Calculated properties

## a-Si₃N₄ with an areal density of 4.3 per nm² for NH₂ and 4.3 per nm² for NH, reaction N-H* + MoO2Cl2 → N-MoO2Cl* + HCl at a full inhibitor layer of benzenethiol (bound by PhSH + NH2* → C6H5S* + NH3; 3.4 per nm²), at a gas pressure of 10 Pa, in a 1.16 nm² simulation cell
transition-state theory on optB88-vdW//r²SCAN+rVV10 results
remark: not checked against measurements; its edge-sharing tetrahedra may be unusually reactive; one patch of a glass that a learned potential made; the slab has a lower form; with estimated vibrations
log10 of the site-normalised net rate (s⁻¹) at 250 °C, parallel reactions not considered: -7.5
log10 of the site-normalised net rate (s⁻¹) at 400 °C, parallel reactions not considered: -6.0
log10 of the site-normalised net rate (s⁻¹) at 550 °C, parallel reactions not considered: -4.9

## a-Al₂O₃ (7.2 OH/nm²), reaction O-H* + MoCp2H2 → O-MoH2(C5H5)* + CpH (MoCp2H2 = bis(cyclopentadienyl)dihydridomolybdenum) at a full inhibitor layer of acetic acid (bound by AcOH + OH* → C2H3O2* + H2O; 5.4 per nm²), less one molecule per cell,, at a gas pressure of 10 Pa, in a 1.11 nm² simulation cell
transition-state theory on optB88-vdW//r²SCAN+rVV10 results
remark: not checked against measurements; a higher saddle may lie on the way; an unconfirmed saddle; one patch of a glass that a learned potential made; the reference layer relaxed to a lower form; the separated products may be too high; the slab has a lower form; with estimated vibrations
log10 of the site-normalised net rate (s⁻¹) at 150 °C, parallel reactions not considered: -34.5
log10 of the site-normalised net rate (s⁻¹) at 250 °C, parallel reactions not considered: -28.1
log10 of the site-normalised net rate (s⁻¹) at 350 °C, parallel reactions not considered: -23.7

## dried amorphous SiO₂ surface exposing strained Si sites (free OH density 1.4 nm⁻²), reaction [C6H5N]H* + MoCl5 → [C6H5N]MoCl4* + HCl at a full inhibitor layer of aniline (bound by aniline → C6H6N* + H*; 1.4 per nm²), at a gas pressure of 10 Pa, in a 1.45 nm² simulation cell
transition-state theory on r²SCAN+rVV10 results
remark: not checked against measurements; one patch of a glass that a learned potential made; the slab has a lower form; with estimated vibrations
log10 of the site-normalised net rate (s⁻¹) at 250 °C, parallel reactions not considered: -6.1
log10 of the site-normalised net rate (s⁻¹) at 400 °C, parallel reactions not considered: -4.9
log10 of the site-normalised net rate (s⁻¹) at 550 °C, parallel reactions not considered: -4.0

## bare (0001) face of ruthenium, reaction Ru(C6H6)(chd) → C12H13Ru* + H* (by C-H scission; Ru(C6H6)(chd) = (benzene)(1,3-cyclohexadiene)ruthenium) at a full inhibitor layer of (dimethylamino)trimethylsilane (bound by SiMe3(NMe2) → SiC5H14N* + ½ H2; 1.9 per nm²), less one molecule per cell,, at a gas pressure of 10 Pa, in a 1.57 nm² simulation cell
transition-state theory on optB88-vdW//r²SCAN+rVV10 results
remark: not checked against measurements; a higher saddle may lie on the way; assumes that the H is carried off; with estimated vibrations
log10 of the site-normalised net rate (s⁻¹) at 150 °C, parallel reactions not considered: 4.2
log10 of the site-normalised net rate (s⁻¹) at 250 °C, parallel reactions not considered: 4.2
log10 of the site-normalised net rate (s⁻¹) at 350 °C, parallel reactions not considered: 4.1